Computed values

Formula	Space group	Case	Method	Remark	Result
iridium	No. 225	under a constant hydrostatic tension of 2 GPa, in tension along [100], other stresses relaxed, stress and strain counted from the hydrostatic state	r²SCAN	past the first instability in r2SCAN	volumetric strain at a tensile strain of 27.5% 14.0 %; volumetric strain at a tensile strain of 30% 15.4 %
Si	Fd-3m	ordered alloy with In on 1 of 16 Si sites, neutral Si15In cell of symmetry F-43m, in tension along [111], other stresses relaxed	r²SCAN	-	volumetric strain at a tensile strain of 1% 0.4 %; volumetric strain at a tensile strain of 2.5% 1.2 %; volumetric strain at a tensile strain of 5% 2.6 %; volumetric strain at a tensile strain of 7.5% 4.2 %; volumetric strain at a tensile strain of 10% 6.0 %; volumetric strain at a tensile strain of 12.5% 8.0 %
indium(III) phosphide	No. 216	in biaxial tension in (100), equal strains in the plane, free along its normal	r²SCAN	-	dilatation (V − V0)/V0 at ε_biaxial = 23% 1.1 %; dilatation (V − V0)/V0 at ε_biaxial = 24% -17.9 %
Ag	Fm-3m	in shear on (001) along [100], other stresses relaxed	r²SCAN	-	volume strain εV under 1.4% applied shear strain 0.0 %; volume strain εV under 3.5% applied shear strain 0.1 %; volume strain εV under 7% applied shear strain 0.4 %; volume strain εV under 8.8% applied shear strain 0.6 %; volume strain εV under 10.5% applied shear strain 0.8 %; volume strain εV under 11.4% applied shear strain 0.9 %
gallium(III) nitride	No. 186	wurtzite structure, in shear on (10-10) along [0001], other stresses relaxed	r²SCAN	past the first instability in r2SCAN	volume strain εV under 35% applied shear strain -1.8 %; volume strain εV under 36.8% applied shear strain -2.1 %
wolfram	No. 229	under a constant hydrostatic tension of 2 GPa, in tension along [100], other stresses relaxed, stress and strain counted from the hydrostatic state	r²SCAN	-	volumetric strain at a tensile strain of 1% 0.5 %; volumetric strain at a tensile strain of 2.5% 1.2 %; volumetric strain at a tensile strain of 5% 2.3 %; volumetric strain at a tensile strain of 7.5% 3.3 %; volumetric strain at a tensile strain of 10% 4.2 %; volumetric strain at a tensile strain of 12.5% 4.7 %
LiNbO3	R3c	LiNbO3-type structure, in biaxial tension in (0001), equal strains in the plane, free along its normal	r²SCAN	-	dilatation (V − V0)/V0 at ε_biaxial = 0.8% 1.2 %; dilatation (V − V0)/V0 at ε_biaxial = 2% 3.0 %; dilatation (V − V0)/V0 at ε_biaxial = 4% 6.1 %
MoSi2	I4/mmm	C11b structure, under a constant hydrostatic tension of 2 GPa, in tension along [001], other stresses relaxed, stress and strain counted from the hydrostatic state	r²SCAN	-	volumetric strain at a tensile strain of 1% 0.7 %; volumetric strain at a tensile strain of 2.5% 1.7 %; volumetric strain at a tensile strain of 5% 3.4 %; volumetric strain at a tensile strain of 7.5% 5.1 %
CoSi2	Fm-3m	fluorite-type structure, under a constant hydrostatic pressure of 4 GPa, in tension along [111], other stresses relaxed, stress and strain counted from the hydrostatic state	r²SCAN	the structure may change to another form before the highest stress; past the first instability in r2SCAN	volumetric strain at a tensile strain of 25% 11.2 %; volumetric strain at a tensile strain of 27.5% 12.4 %; volumetric strain at a tensile strain of 30% 13.6 %; volumetric strain at a tensile strain of 32.5% 14.6 %; volumetric strain at a tensile strain of 35% 15.2 %; volumetric strain at a tensile strain of 37.5% 15.1 %
aluminium oxide	No. 167	corundum-type structure, in shear on (0001) along [-1100], other stresses relaxed	r²SCAN	-	volume strain εV under 1.4% applied shear strain 0.0 %; volume strain εV under 3.5% applied shear strain 0.1 %; volume strain εV under 7% applied shear strain 0.4 %; volume strain εV under 10.5% applied shear strain 1.0 %; volume strain εV under 14% applied shear strain 1.9 %; volume strain εV under 17.5% applied shear strain 3.1 %
titanium disilicide	No. 70	C54 structure, axes b < a < c, in tension along [010], other stresses relaxed	r²SCAN	-	volumetric strain at a tensile strain of 1% 0.8 %; volumetric strain at a tensile strain of 2.5% 1.9 %; volumetric strain at a tensile strain of 5% 3.9 %; volumetric strain at a tensile strain of 7.5% 6.0 %; volumetric strain at a tensile strain of 10% 8.0 %; volumetric strain at a tensile strain of 12.5% 10.1 %
Ge	Fd-3m	ordered alloy with Ti on 1 of 16 Ge sites, neutral Ge15Ti cell of symmetry F-43m, in tension along [111], other stresses relaxed	r²SCAN	-	volumetric strain at a tensile strain of 1% 0.6 %; volumetric strain at a tensile strain of 2.5% 1.5 %; volumetric strain at a tensile strain of 5% 2.9 %; volumetric strain at a tensile strain of 7.5% 4.4 %; volumetric strain at a tensile strain of 10% 6.0 %; volumetric strain at a tensile strain of 12.5% 7.7 %
SiC	P63mc	4H polytype, in shear on (11-20) along [0001], other stresses relaxed	r²SCAN	-	volume strain εV under 1.4% applied shear strain 0.0 %; volume strain εV under 3.5% applied shear strain 0.0 %; volume strain εV under 7% applied shear strain 0.0 %; volume strain εV under 10.5% applied shear strain -0.1 %; volume strain εV under 14% applied shear strain -0.1 %; volume strain εV under 17.5% applied shear strain -0.2 %
gallium(III) arsenide	No. 216	under a constant hydrostatic tension of 2 GPa, in shear on (111) along [11-2], other stresses relaxed, stress and strain counted from the hydrostatic state	r²SCAN	-	volume strain εV under 1.4% applied shear strain 0.0 %; volume strain εV under 3.5% applied shear strain 0.0 %; volume strain εV under 7% applied shear strain -0.1 %; volume strain εV under 10.5% applied shear strain -0.2 %; volume strain εV under 14% applied shear strain -0.3 %; volume strain εV under 17.5% applied shear strain -0.4 %
nickel monosilicide	No. 62	MnP-type structure, axes b < a < c, in shear on (001) along [010], other stresses relaxed	r²SCAN	-	volume strain εV under 10.9% applied shear strain 1.3 %; volume strain εV under 11.4% applied shear strain 1.4 %; volume strain εV under 12.2% applied shear strain 1.7 %; volume strain εV under 14% applied shear strain 1.8 %
titanium mononitride	No. 225	under a constant hydrostatic tension of 2 GPa, in shear on (110) along [1-10], other stresses relaxed, stress and strain counted from the hydrostatic state	r²SCAN	-	volume strain εV under 1.4% applied shear strain 0.0 %; volume strain εV under 3.5% applied shear strain 0.2 %; volume strain εV under 7% applied shear strain 0.8 %; volume strain εV under 10.5% applied shear strain 1.8 %
molybdenum	No. 229	in biaxial tension in (111), equal strains in the plane, free along its normal	r²SCAN	-	dilatation (V − V0)/V0 at ε_biaxial = 0.8% 0.8 %; dilatation (V − V0)/V0 at ε_biaxial = 2% 2.2 %; dilatation (V − V0)/V0 at ε_biaxial = 4% 4.6 %
metallic rhodium	No. 225	in shear on (111) along [1-10], other stresses relaxed	r²SCAN	-	volume strain εV under 17.5% applied shear strain 1.5 %
magnesia	No. 225	in shear on (111) along [11-2], other stresses relaxed	r²SCAN	-	volume strain εV under 1.4% applied shear strain 0.0 %; volume strain εV under 3.5% applied shear strain 0.2 %; volume strain εV under 7% applied shear strain 0.7 %; volume strain εV under 10.5% applied shear strain 1.5 %; volume strain εV under 14% applied shear strain 2.6 %; volume strain εV under 17.5% applied shear strain 4.0 %
nickel monoaluminide	No. 221	in shear on (112) along [-1-11], other stresses relaxed	r²SCAN	-	volume strain εV under 21% applied shear strain 0.8 %; volume strain εV under 24.5% applied shear strain 1.0 %; volume strain εV under 28% applied shear strain 1.2 %; volume strain εV under 31.5% applied shear strain 1.3 %; volume strain εV under 35% applied shear strain 1.5 %; volume strain εV under 38.5% applied shear strain 1.7 %
aluminium nitride	No. 186	wurtzite structure, in uniaxial strain normal to (11-20), lateral lattice held	r²SCAN	-	volumetric strain at a tensile strain of 18% 18.0 %; volumetric strain at a tensile strain of 21% 21.0 %
tantalum mononitride	No. 225	in shear on (001) along [110], other stresses relaxed	r²SCAN	in r2SCAN the structure is unstable, or nearly so, even before it's strained	volume strain εV under 1.4% applied shear strain 0.0 %; volume strain εV under 3.5% applied shear strain 0.0 %; volume strain εV under 7% applied shear strain 0.1 %; volume strain εV under 10.5% applied shear strain 0.2 %; volume strain εV under 14% applied shear strain 0.3 %; volume strain εV under 15.8% applied shear strain 0.3 %
tantalum metal	No. 229	in tension along [110], other stresses relaxed	r²SCAN	-	volumetric strain at a tensile strain of 1% 0.3 %; volumetric strain at a tensile strain of 2.5% 0.8 %; volumetric strain at a tensile strain of 5% 1.6 %; volumetric strain at a tensile strain of 7.5% 2.4 %
ruthenium metal	No. 194	under a constant hydrostatic tension of 2 GPa, in shear on (0001) along [1-100], other stresses relaxed, stress and strain counted from the hydrostatic state	r²SCAN	-	volume strain εV under 17.5% applied shear strain 1.5 %
tantalum trialuminide	No. 139	D022 structure, in tension along [001], other stresses relaxed	r²SCAN	-	volumetric strain at a tensile strain of 15% 12.0 %
zirconium oxide	No. 137	tetragonal structure, in tension along [001], other stresses relaxed	r²SCAN	past the first instability in r2SCAN	volumetric strain at a tensile strain of 5% 4.0 %; volumetric strain at a tensile strain of 7.5% 6.1 %; volumetric strain at a tensile strain of 10% 8.3 %; volumetric strain at a tensile strain of 12.5% 10.4 %; volumetric strain at a tensile strain of 15% 12.5 %; volumetric strain at a tensile strain of 17.5% 14.7 %
NbN	Fm-3m	in tension along [110], other stresses relaxed	r²SCAN	in r2SCAN the structure is unstable, or nearly so, even before it's strained	volumetric strain at a tensile strain of 7.2% 1.5 %; volumetric strain at a tensile strain of 7.5% 1.4 %
aluminium	No. 225	under a constant hydrostatic pressure of 8 GPa, in tension along [100], other stresses relaxed, stress and strain counted from the hydrostatic state	r²SCAN	past the first instability in r2SCAN	volumetric strain at a tensile strain of 32.5% 19.8 %; volumetric strain at a tensile strain of 35% 21.6 %; volumetric strain at a tensile strain of 37.5% 23.4 %; volumetric strain at a tensile strain of 40% 25.3 %; volumetric strain at a tensile strain of 42.5% 27.1 %
trisilicon tetranitride	No. 176	β-Si3N4-type structure, in compression along [2-1-10], other stresses relaxed	r²SCAN	the structure may change to another form before the highest stress	volumetric strain (expansion positive) under 14.5% compressive strain -7.2 %; volumetric strain (expansion positive) under 14.8% compressive strain -7.5 %; volumetric strain (expansion positive) under 15% compressive strain -7.4 %; volumetric strain (expansion positive) under 15.2% compressive strain -7.7 %; volumetric strain (expansion positive) under 15.5% compressive strain -7.8 %; volumetric strain (expansion positive) under 15.8% compressive strain -8.0 %
tungsten silicide	No. 139	C11b structure, under a constant hydrostatic tension of 2 GPa, in shear on (110) along [1-11], other stresses relaxed, stress and strain counted from the hydrostatic state	r²SCAN	-	volume strain εV under 1.4% applied shear strain 0.0 %; volume strain εV under 3.5% applied shear strain 0.1 %; volume strain εV under 7% applied shear strain 0.3 %; volume strain εV under 10.5% applied shear strain 0.7 %; volume strain εV under 14% applied shear strain 1.3 %; volume strain εV under 17.5% applied shear strain 2.0 %
lithium metatantalate	No. 161	LiNbO3-type structure, in shear on (11-20) along [1-100], other stresses relaxed	r²SCAN	past the first instability in r2SCAN	volume strain εV under 17.5% applied shear strain 2.0 %; volume strain εV under 18.4% applied shear strain 2.5 %; volume strain εV under 19.2% applied shear strain 3.1 %; volume strain εV under 21% applied shear strain 6.6 %
copper	No. 225	in biaxial tension in (111), equal strains in the plane, free along its normal	r²SCAN	past the first instability in r2SCAN	dilatation (V − V0)/V0 at ε_biaxial = 12% 13.8 %; dilatation (V − V0)/V0 at ε_biaxial = 14% 15.6 %; dilatation (V − V0)/V0 at ε_biaxial = 16% 17.2 %; dilatation (V − V0)/V0 at ε_biaxial = 18% 18.5 %